compound & symmetry & case & method & remark & result \\
\hline
gaseous ZrCl2Br & - & name: bromodichlorozirconium & ωB97M-V//ωB97X-D3(BJ) & a ground state's spin is unsure; spin-contaminated & change in the anion's energy on relaxing from the neutral's geometry -0.10 eV \\
reaction Fe(CO)$_{5}$(g) + e⁻ → Fe(CO)$_{4}$(g) + CO⁺(g) + 2e⁻ & - & - & ωB97M-V//ωB97X-D3(BJ) & the double hybrid and the other functionals disagree; a ground state's spin is unsure & thermochemical threshold energy at 0 K 15.55 eV \\
the aqueous cleavage of the Si-O bond of Si(OSiH3)2(OH)-OH (a cluster model of SiO2) by HF with H3O⁺ & - & 3 further explicit waters, etchant at 1 mol/L, its parts already together, associative path & ωB97M-V/SMD//B3LYP-D4 & this method missed its lab check & electronic energy of the reactant complex relative to the separated reactants -43.8 kJ/mol; electronic energy of the first transition state relative to the separated reactants (Si-F forms and H transfer) -13.7 kJ/mol; electronic energy of the first intermediate relative to the separated reactants (adduct) -37.7 kJ/mol; electronic energy of the second transition state relative to the separated reactants (H transfer) -36.2 kJ/mol; electronic energy of the second intermediate relative to the separated reactants (adduct) -42.9 kJ/mol; electronic energy of the third transition state relative to the separated reactants (H transfer) -28.4 kJ/mol \\
polar orthorhombic (Pca21) Hf0.5Zr0.5O2 with Ti on 6.25% of the cation sites & - & (111) film at -1% biaxial strain, one quasi-random Hf15Zr15Ti2O64 cell & r²SCAN & not checked against measurements & mean static permittivity (at fixed strain) 24.9; static permittivity normal to the film (at fixed strain) 25.7; mean optical permittivity 5.00; static permittivity along the long axis a (at fixed strain) 21.6; static permittivity along b (at fixed strain) 27.1; static permittivity along the polar axis c (at fixed strain) 26.1 \\
a-Al$_{2}$O$_{3}$ on a-Si$_{3}$N$_{4}$ & - & O atom (bonded to 3 Al at 1.80 to 1.87 Å; 4.6 Å into the amorphous Al2O3 from the interface) in a stack & PBEsol ΔSCF on HSE06 geometries & atoms' shifts narrowly missed their lab check; one small model of the interface & core-level O 1s binding-energy shift (relative to the mean line inside the amorphous Al2O3) -0.45 eV; initial-state part of the O 1s shift (relative to the mean line inside the amorphous Al2O3) -0.33 eV; final-state (screening) part of the O 1s shift (relative to the mean line inside the amorphous Al2O3) -0.12 eV \\
non-crystalline Al$_{2}$O$_{3}$ & - & reaction Al-O + H2O → Al-OH + H-O of one molecule with one Al-O bond, at one 1.95 Å bond picked as typical, with the attacked Al bonded to 5 O, and the leaving O to 3 Al at angles of 98° and 121° to the bond, at the transition state & r2SCAN+rVV10 & a learned potential made the glass; other bonds change too & distance from the attacked Al to the leaving O 3.04 Å; distance from the attacked Al to the molecule's O 1.95 Å; distance from the molecule's O to the transferred H 0.98 Å; distance from the leaving O to the transferred H 1.69 Å \\
zinc-blende GaP & F-43m & Cl on P's site, charge +2, atom: Ga with 3 P at 2.31 Å and 1 Cl at 2.68 Å, 2.7 Å from the defect & r²SCAN & - & Bader charge of Ga (ground state) 0.83 e; change in the Bader charge of Ga (from the perfect crystal) 0.03 e \\
Mg$_{4}$Rh$_{7}$P$_{6}$ & No. 229 & r2SCAN structure & r2SCAN with spin–orbit coupling + Boltzmann transport with a constant mean free path & the same calculation in r2SCAN missed its lab check & apparent carrier density from the size of the mean Hall coefficient at 295 K 0.634 ×10²² cm⁻³; Hall mobility at 295 K per nm of mean free path 3.20 cm²/(V s) \\
clean (10$\bar{1}$0) surface of wurtzite ZnO & - & N atom (in C2H6N; bonded to 2 C, and to 2 Zn of the surface; one of 2 alike) of the adsorbed product of the step Hf(NMe2)3* → Hf(NMe2)2* + NMe2* (earlier: Hf(NMe2)4 dissociates at its bond to NMe2), coverage 0.75 per nm² & PBEsol ΔSCF on r2SCAN+rVV10 geometries & not checked against measurements; the product may have lower forms & core-level N 1s binding-energy shift (relative to N bonded to 2 C and Hf in gaseous Hf(NMe2)4) 0.58 eV \\
gas-phase reaction CH3C(CH3)NC(CH3)O → CH3C(CH3)N + CH3CO & - & - & ωB97M(2)//PBE0-D3(BJ) & not checked against measurements & reaction enthalpy at 298 K 323.1 kJ/mol \\
amorphous InGaZnO4 (cooled at 3 K/ps) & - & O atom (bonded to 3 In and 1 Zn; 3.29 Å from the defect) at interstitial H (charge -1; as H on metal; nearest metals In at 1.8 Å, Ga at 1.9 Å, Ga at 2.5 Å, Ga at 2.8 Å and In at 3.8 Å) & LAK on r2SCAN geometries & such values missed their lab check; a learned potential made the glass; usually not the lowest form at this charge; includes a lasting rearrangement of the glass & quadrupole coupling C_Q of ¹⁷O -2.76 MHz \\
rutile GeO$_{2}$ & No. 136 & nitrogen substitutional on oxygen (N$_\text{O}$), in its lowest form at each charge & DD-r2SCAN & not checked against measurements & relaxation volume (charge -1, Fermi level at the valence band top) 2.9 Å³; relaxation volume (charge -1, Fermi level at the conduction band bottom) -5.5 Å³; slope of the formation energy with tensile biaxial strain in the (001) plane (charge -1, Fermi level at the valence band top) -64 meV/%; slope of the formation energy with tensile strain under uniaxial stress along [100] (charge -1, Fermi level at the valence band top) -17 meV/% \\